{"compound": "KNaH2SeS", "space_group": "Pm", "method": "PBE0+D3(BJ)", "remark": "doubtful: it includes the strain energy of another functional's geometry", "ΔH_mix relative to KNaH₂S₂ (Pm) and KNaH₂Se₂ (Pm) [meV atom⁻¹]": 5.992}